| formula | space group | case | theory | remark | result |
|---|---|---|---|---|---|
| IrMnRhTa | I-4m2 | neutral Ir_Ta defect, 32-atom host supercell | DFT-PBEsol | - | density of states within about 0.4 eV of the Fermi level 0.818 states/eV per atom; spin polarisation near the Fermi level 11.57 %; net spin moment of the cell 0.301 μB; largest spin moment on one atom 2.866 μB |
| Au3Ca2Y2 | R-3m | neutral v_Y defect, 28-atom host supercell | rVV10 | - | density of states within about 0.4 eV of the Fermi level 0.756 states/eV per atom |
| AsMgNi2O6 | R3 | neutral Mg_i defect, 40-atom host supercell | DFT-HSE06 | - | density of states within about 0.4 eV of the Fermi level 0.097 states/eV per atom; spin polarisation near the Fermi level 100 %; net spin moment of the cell 14 μB; largest spin moment on one atom 1.675 μB |
| AlLa3S7Ti | P63 | Se_S defect (site 3 of 3), substitution level 1/14 | DFT-HSE06 | doubtful: the cells may be in different spin or electronic states, so their differences needn't come from the stated change | density of states within about 0.4 eV of the Fermi level 0.006 states/eV per atom |